DFT results

compound, symmetry, functional, reflectance at a wavelength of 450 nm [%], reflectance at a wavelength of 550 nm [%], reflectance at a wavelength of 633 nm [%], reflectance at a wavelength of 650 nm [%]
InAg₂GeS₄, "I4̄, No. 82", r2SCAN, 22, 27, 21, 22
LaPt₂Cu intermetallic, "R3̄m, No. 166", r2SCAN, 50, 59, 52, 50